Computed values

Within r2SCAN-L, Ag4SeS3 [Pm] is found to have a cell volume per atom of 20 Å3/atom.
Within PBE0, As₄B₄InN [#160] is found to have a cell volume per atom of 14 Å3/atom.